* CaPt2GaSi (Cmme), Zn substituting for Pt (5-fold site), 1 in 12: r2SCAN meta-GGA substitution energy E_sub 1.55 eV
* orthorhombic CSi4 (Imm2, no. 44): r2SCAN meta-GGA atomic volume 15.6 Å³ per atom
* rhombohedral TiSn3S7Se (R3m, no. 160), aluminum substituting for tin (Al(Sn)), 1 out of 6: HSE06 hybrid DFT (remark: doubtful: it includes the strain energy of another functional's geometry) substitution energy E_sub -0.58 eV
* monoclinic MgPb4S4Se (C2/m, no. 12): DFT (PBEsol) (remark: without LO-TO splitting) maximum zone-center phonon frequency (no LO-TO splitting) 241 cm^-1
* monoclinic MgCdTi2N4 (Pc, no. 7): HSE06 hybrid DFT calculated band gap 3.40 eV
* CaNiPN, (100) thin film, thickness: approx. 7 Å, indexing: ordered cell: WC work function 2.82 eV
* Fe2CoPt3, (010) thin film, film thickness ca. 11 Å, Miller indices {110} in the underlying tetragonal lattice, Cu substitution at the outermost Fe positions: DFT (PBEsol) mean density of states in a window of roughly ±0.2 eV centred on EF 0.876 states/eV per atom, near-EF spin polarization -54.30 %, highest spin magnetic moment among all atomic sites 3.074 Bohr magnetons
* monoclinic Ta4Nb4AsP7 (Cm, no. 8), hafnium substituting for tantalum (Hf(Ta)) (site 2 of 4), 1 out of 8: DFT (PBEsol) substitution energy E_sub -0.27 eV
* cubic ZrPtIn (F-43m, no. 216), neutral vacancy on the platinum sublattice (V(Pt)), 24-atom supercell, referenced to the pure elements: vdW-DF-C09 (remark: doubtful: it includes the strain energy of another functional's geometry) formation enthalpy 3.05 eV
* monoclinic RuFeIr3 (C2/m, no. 12): TM mean density of states in a window of roughly ±0.2 eV centred on EF 0.953 states/eV per atom, near-EF spin polarization 6.72 %, highest spin magnetic moment among all atomic sites 2.402 Bohr magnetons
* (110)-oriented cubic MnIrCoAl surface (F-43m, no. 216), 10.3 Å thick: HSE06 hybrid DFT calculated band gap 0.00 eV
* tetragonal Cs3TlCd2Ti2O8 (P-4, no. 81): BEEF-vdW atomic volume 21.1 Å³ per atom
* (11-20)-oriented trigonal SrYPt2P2 surface (P-3m1, no. 164), 8.2 Å thick: DFT-LDA work function 3.91 eV
* cubic ReSTe (F-43m, no. 216), germanium substituting for rhenium (Ge(Re)), 1 out of 16: DFT (PBEsol) (remark: doubtful: the moment doesn't fit the electron count, so bands are partly filled on this k-mesh) M_tot per cell 1.75 Bohr magnetons, highest spin magnetic moment among all atomic sites 0.348 Bohr magnetons
* tetragonal Rh2Pt (I4/mmm, no. 139): r2SCAN meta-GGA E_f -0.02 eV atom⁻¹
* (010)-oriented monoclinic K2S2O5 surface (P21/m, no. 11), 12.3 Å thick: r2SCAN+rVV10 CBM depth below vacuum 2.26 eV
* tetragonal Ba2LaAu (P4mm, no. 99): HSE06 hybrid DFT mean density of states in a window of roughly ±0.4 eV centred on EF 1.040 states/eV per atom
* Hf2TaGe6 (C222): r2SCAN meta-GGA unit-cell edge length a 5.044 angstrom, unit-cell parameter b 8.789 angstrom, unit-cell parameter c 6.901 angstrom, crystallographic density Dx 10.57 g/cm^3, nearest-neighbor distance averaged over all atoms 2.701 angstrom, shortest interatomic contact 2.690 angstrom
* rhombohedral Ni3Ge2 (R-3m, no. 166): DFT (PBEsol) incompressibility 165 GPa
* hexagonal NbFeB4 (P6/mmm, no. 191), ruthenium substituting for iron (Ru(Fe)), 1 out of 4: HISS mean density of states in a window of roughly ±0.4 eV centred on EF 0.202 states/eV per atom
* Cr5Mn (C2/m): DFT (PBEsol) Debye characteristic temperature from elastic data 611.8 K
* (111)-oriented cubic Zr2Ir6B surface (Fm-3m, no. 225), 9.3 Å thick: r2SCAN meta-GGA surface energy σ 2.53 J/m2
* HfNiGa (P-62m): optB88-vdW calculated band gap 0.00 eV
* Ti2C, (100) film, about 10 Å thick, with Ta for the outermost Ti: rev-vdW-DF2 calculated band gap 0.00 eV